* the reaction CH2CCH2O* → CH2CCH2* + O* on Co(0001): harmonic transition-state theory on RPBE//rev-vdW-DF2 log10 k_fwd (s⁻¹) at 200 °C 8.1, log10 k_fwd (s⁻¹) at 300 °C 8.9, log10 k_fwd (s⁻¹) at 400 °C 9.5
* the reaction Ru(dmbd)(CO)3* + O* → Ru(CO)3* + CH3C(CH2)C(CH3)CH2O* on Ru(10-15) precovered with 5.9 O per nm², 1.69 nm² cell, dmbd: 2,3-dimethylbutadiene: harmonic transition-state theory on RPBE//rev-vdW-DF2 (remark: the layer rearranges into a higher form than its reference, and a lower one may exist; the search may have missed a lower arrangement of the layer; only an estimate, as no saddle converged; may be too fast, as any rise to the separated fragments isn't counted) log10 of the forward rate constant in s⁻¹ at 200 °C, per site at unit coverages 2.9, log10 of the forward rate constant in s⁻¹ at 300 °C, per site at unit coverages 5.4, log10 of the forward rate constant in s⁻¹ at 400 °C, per site at unit coverages 7.1
* reaction Al(CH3CH(CH2)CH3)* → Al* + CH3CH(CH2)CH3* on Al/Ru-terminated RuAl(110): harmonic transition-state theory on r2SCAN+rVV10//rev-vdW-DF2 (remark: the same calculation in rev-vdW-DF2 missed its lab check on barriers; the slab's lower magnetic state isn't used) log10 k_fwd (s⁻¹) at 200 °C 3.0, log10 k_fwd (s⁻¹) at 300 °C 4.6, log10 k_fwd (s⁻¹) at 400 °C 5.8, log10(k_rev/s⁻¹) at 300 °C, per site at unit coverages 5.2
* reaction Mo(CH2CHCH2)Cp(CO)2* + O* → Mo(CH2CHCH2)(CO)2* + cyclo[CH(O)CHCHCHCH]* on Mo(321) precovered with 10.8 O per nm², in-plane cell area 1.67 nm²: harmonic transition-state theory on r2SCAN+rVV10//rev-vdW-DF2 (remark: the same calculation in rev-vdW-DF2 missed its lab check on clean surfaces' barriers; an adsorbed state may be short-lived; it may split as it lands; the barrier may be far too high, as the path may not begin at the reactant's lowest pose; only an estimate, as no saddle converged; may be too fast, as any rise to the separated fragments isn't counted) log10 of the forward rate constant in s⁻¹ at 200 °C, per site at unit coverages -21.0, log10 of the forward rate constant in s⁻¹ at 300 °C, per site at unit coverages -15.5, log10 of the forward rate constant in s⁻¹ at 400 °C, per site at unit coverages -11.6
* Si2Cl6* → SiCl2SiCl3* + Cl* step on Si-terminated CoSi2(111) at an acetylacetonate (acac) precoverage of 3.4 nm⁻², 1.49 nm² cell, acac: acetylacetonate: harmonic transition-state theory on rev-vdW-DF2 (remark: this method missed its lab check on clean surfaces' barriers; the surface itself rearranges; the layer rearranges into a lower form than its reference; the layer has a lower arrangement that the search missed; counts from the reactant's rearranged layer; the top may be too high, as its layer is in a higher form than the reactant's; the barrier may be too low, as DFT didn't follow the whole path; may be too fast, as any rise to the separated fragments isn't counted) log10 k_fwd (s⁻¹) at 200 °C 2.4, log10 k_fwd (s⁻¹) at 300 °C 4.3, log10 k_fwd (s⁻¹) at 400 °C 5.6
* surface reaction Ir(CH2CHCH2)3(ads) → Ir(CH2CHCH2)2(ads) + CH2CHCH2(ads) on CO-covered Ir(211) (7.7 CO per nm²), in-plane cell area 1.82 nm²: harmonic transition-state theory on r2SCAN+rVV10//rev-vdW-DF2 (remark: the same calculation in rev-vdW-DF2 missed its lab check on clean surfaces' barriers; may be too fast, as any rise to the separated fragments isn't counted) log10 k_fwd (s⁻¹) at 200 °C 9.4, log10 k_fwd (s⁻¹) at 300 °C 10.0, log10 k_fwd (s⁻¹) at 400 °C 10.3
* reaction CH3* → CH2* + H* on Si-terminated C54-TiSi2(111) precovered with 10.3 CH3 per nm², in-plane cell area 1.36 nm²: harmonic transition-state theory on rev-vdW-DF2 (remark: this method missed its lab check on clean surfaces' barriers; the surface itself rearranges; the layer rearranges into a lower form than its reference; the layer has a lower arrangement that the search missed; counts from the reactant's rearranged layer; may include a further rebuilding of the surface) log10 k_fwd (s⁻¹) at 200 °C 4.5, log10 k_fwd (s⁻¹) at 300 °C 6.0, log10 k_fwd (s⁻¹) at 400 °C 7.1
* the reaction Rh(acac)(cod)* → Rh(acac)* + cod* on Rh(111) precovered with 11.4 Al per nm², 1.57 nm² cell, acac: acetylacetonate, cod: 1,5-cyclooctadiene: harmonic transition-state theory on rev-vdW-DF2 (remark: this method missed its lab check on clean surfaces' barriers; a bond is so stretched that an adsorbate may be little more than its pieces; the layer has a lower arrangement that the search missed; the barrier may be far too high, as the path may not begin at the reactant's lowest pose; the saddle has no imaginary mode on a rigid slab; the surface itself rearranges; the search may have missed a lower arrangement of the layer; may be too fast, as any rise to the separated fragments isn't counted) log10 k_fwd (s⁻¹) at 200 °C 1.2, log10 k_fwd (s⁻¹) at 300 °C 3.5, log10 k_fwd (s⁻¹) at 400 °C 5.1
* Al(Me-amd)(CH3) dissociation on Al-terminated NiAl(100) (Al(Me-amd)(CH3)* → Al(CH3)* + Me-amd*), Me-amd: N,N'-dimethylacetamidinate: harmonic transition-state theory on r2SCAN+rVV10//rev-vdW-DF2 (remark: the same calculation in rev-vdW-DF2 missed its lab check on barriers) log10 k_fwd (s⁻¹) at 200 °C 4.9, log10 k_fwd (s⁻¹) at 300 °C 6.4, log10 k_fwd (s⁻¹) at 400 °C 7.5, log10(k_rev/s⁻¹) at 300 °C, per site at unit coverages 4.2
* dissociation step Mo(NH3)(CO)6(ad) → Mo(NH3)(CO)5(ad) + CO(ad) on β-Mo2N(001) with mixed Mo/N termination: harmonic transition-state theory on optB88-vdW//rev-vdW-DF2 (remark: the same calculation in rev-vdW-DF2 missed its lab check on barriers; the path may rise further; only an estimate, as no saddle converged) log10 k_fwd (s⁻¹) at 200 °C 12.2, log10 k_fwd (s⁻¹) at 300 °C 12.2, log10 k_fwd (s⁻¹) at 400 °C 12.2, log10(k_rev/s⁻¹) at 300 °C, per site at unit coverages -11.6
* reaction Zr(CH3CH(CH2)CH3)Cp2Cl* → ZrCp2Cl* + CH3CH(CH2)CH3* on Al-terminated D023-ZrAl3(110): harmonic transition-state theory on RPBE//rev-vdW-DF2 (remark: the saddle is mainly another motion than the bond's breaking) log10 k_fwd (s⁻¹) at 200 °C 3.5, log10 k_fwd (s⁻¹) at 300 °C 5.0, log10 k_fwd (s⁻¹) at 400 °C 6.0, log10(k_rev/s⁻¹) at 300 °C, per site at unit coverages -1.2
* reaction Al(CH3)3I* + Cu* → Al(CH3)2I* + Cu(CH3)* on Cu(111): harmonic transition-state theory on r2SCAN+rVV10//rev-vdW-DF2 (remark: the same calculation in rev-vdW-DF2 missed its lab check on barriers; an adsorbate has partly split; the path may rise further; only an estimate, as no saddle converged) log10 of the forward rate constant in s⁻¹ at 200 °C, per site at unit coverages 7.7, log10 of the forward rate constant in s⁻¹ at 300 °C, per site at unit coverages 8.2, log10 of the forward rate constant in s⁻¹ at 400 °C, per site at unit coverages 8.6
* the reaction WF6* → WF5* + F* on Si-terminated tetragonal WSi2(112) precovered with 18.5 W per nm², 1.24 nm² cell: harmonic transition-state theory on optB88-vdW//rev-vdW-DF2 (remark: the same calculation in rev-vdW-DF2 missed its lab check on clean surfaces' barriers; an adsorbed state may be short-lived; it may split as it lands; the layer is metastable; only an estimate, as no saddle converged; may be too fast, as any rise to the separated fragments isn't counted) log10 k_fwd (s⁻¹) at 200 °C 12.4, log10 k_fwd (s⁻¹) at 300 °C 12.5, log10 k_fwd (s⁻¹) at 400 °C 12.5
* F transfer to the surface (MoF5* → MoF4* + F*) on the Si-terminated Mo3Si(110) slab with a preadsorbed H layer of 14.8 atoms nm⁻², in-plane cell area 1.35 nm²: harmonic transition-state theory on rev-vdW-DF2 (remark: this method missed its lab check on clean surfaces' barriers; the layer rearranges into a higher form than its reference, and a lower one may exist; it may split as it lands; may be too fast, as any rise to the separated fragments isn't counted; further bonds break past the saddle) log10 k_fwd (s⁻¹) at 200 °C 8.9, log10 k_fwd (s⁻¹) at 300 °C 9.7, log10 k_fwd (s⁻¹) at 400 °C 10.2
* Cu(dmap)2(ads) → Cu(CH3N(CH3)CH2CH(CH2)O)(dmap)(ads) + H(ads) on θ-CuAl2(001) with Al termination and 3.8 CH3/nm² preadsorbed, 1.83 nm² cell, dmap: 1-dimethylamino-2-propoxide: harmonic transition-state theory on optB88-vdW//rev-vdW-DF2 (remark: the same calculation in rev-vdW-DF2 missed its lab check on clean surfaces' barriers; the surface itself rearranges; the layer rearranges into a higher form than its reference, and a lower one may exist; a pose with a barely broken bond is lower; an adsorbed state may be short-lived; the search may have missed a lower arrangement of the layer; may be too fast, as any rise to the separated fragments isn't counted) log10 k_fwd (s⁻¹) at 200 °C -1.7, log10 k_fwd (s⁻¹) at 300 °C 0.8, log10 k_fwd (s⁻¹) at 400 °C 2.6
* decomposition of surface-bound CCHCHCHCHC to surface-bound CCHCHCHCC and hydrogen adatom on Pt(111): harmonic transition-state theory on rev-vdW-DF2 (remark: this method missed its lab check on barriers) log10 k_fwd (s⁻¹) at 200 °C 1.4, log10 k_fwd (s⁻¹) at 300 °C 3.4, log10 k_fwd (s⁻¹) at 400 °C 4.9, log10(k_rev/s⁻¹) at 300 °C, per site at unit coverages 5.2
* the reaction MoH2Cp2* → MoH2(cyclo[CCHCHCHCH])(Cp)* + H* on Si-terminated tetragonal MoSi2(112) precovered with 3.6 N(CH3)2 per nm², 1.65 nm² cell: harmonic transition-state theory on r2SCAN+rVV10//rev-vdW-DF2 (remark: the same calculation in rev-vdW-DF2 missed its lab check on clean surfaces' barriers; may be too fast, as any rise to the separated fragments isn't counted) log10 k_fwd (s⁻¹) at 200 °C -2.0, log10 k_fwd (s⁻¹) at 300 °C 0.4, log10 k_fwd (s⁻¹) at 400 °C 2.1, decadic logarithm of the reactive sticking coefficient at 300 °C in the absence of blocking by the layer -11.8
* Mo(PF3)5(ads) → Mo(PF3)4(ads) + PF3(ads) on Mo5Si3(110) with Si termination: harmonic transition-state theory on optB88-vdW//rev-vdW-DF2 (remark: the same calculation in rev-vdW-DF2 missed its lab check on barriers) log10 k_fwd (s⁻¹) at 200 °C 7.7, log10 k_fwd (s⁻¹) at 300 °C 8.7, log10 k_fwd (s⁻¹) at 400 °C 9.3, log10(k_rev/s⁻¹) at 300 °C, per site at unit coverages -2.8
* the reaction NiCp(NO)* → Ni(cyclo[CCHCHCHCH])(NO)* + H* on Si-terminated NiSi2(111) precovered with 5.2 I per nm², 1.15 nm² cell: harmonic transition-state theory on RPBE//rev-vdW-DF2 (remark: an adsorbed state may be short-lived; may be too fast, as any rise to the separated fragments isn't counted; the reactant is unbound in this method, so this means little) log10 k_fwd (s⁻¹) at 200 °C 2.7, log10 k_fwd (s⁻¹) at 300 °C 4.7, log10 k_fwd (s⁻¹) at 400 °C 6.1
* SiH4* → SiH3* + H* elementary reaction on Si-terminated IrSi ((011) facet, axes b < a < c) with an Si precoverage of 7.6 per nm², in-plane cell area 1.57 nm²: harmonic transition-state theory on rev-vdW-DF2 (remark: this method missed its lab check on clean surfaces' barriers) log10 k_fwd (s⁻¹) at 200 °C 9.2, log10 k_fwd (s⁻¹) at 300 °C 9.5, log10 k_fwd (s⁻¹) at 400 °C 9.7, log10(k_rev/s⁻¹) at 300 °C, per site at unit coverages 3.3, log10 of the reactive sticking coefficient at 300 °C -1.8
* Al(C2H5)3Cl(ads) → Al(C2H5)2Cl(ads) + C2H5(ads) on Ni2Al3(10-11) with Al termination: harmonic transition-state theory on r2SCAN+rVV10//rev-vdW-DF2 (remark: the same calculation in rev-vdW-DF2 missed its lab check on barriers) log10 k_fwd (s⁻¹) at 200 °C 7.9, log10 k_fwd (s⁻¹) at 300 °C 8.8, log10 k_fwd (s⁻¹) at 400 °C 9.4, log10(k_rev/s⁻¹) at 300 °C, per site at unit coverages 2.0
* reaction Pt(CH3C(O)CHC(CH2)O)(acac)* → Pt(acac)* + CH3C(O)CHC(CH2)O* on Si-terminated PtSi(011) (axes b < a < c), acac: acetylacetonate: harmonic transition-state theory on rev-vdW-DF2 (remark: this method missed its lab check on barriers) log10 k_fwd (s⁻¹) at 200 °C 9.4, log10 k_fwd (s⁻¹) at 300 °C 10.1, log10 k_fwd (s⁻¹) at 400 °C 10.5, log10(k_rev/s⁻¹) at 300 °C, per site at unit coverages 0.1